{"formula": "orthorhombic platinum monogermanide", "case": "(100) surface plane, film 8.7 angstroms in thickness", "xc": "DFT (PBE)", "density of electronic states g(E) within roughly 0.2 eV on either side of the Fermi level [states/eV per atom]": 0.453}
{"formula": "PtAuSn8", "sg": "C222, No. 21", "case": "(010) surface plane, film 5.9 angstroms in thickness", "xc": "DFT (PBE)", "average nearest-neighbor distance [Å]": 2.802, "vertical distance between the film's topmost and bottommost nuclei [Å]": 2.788, "shortest nearest-neighbor distance [Å]": 2.791}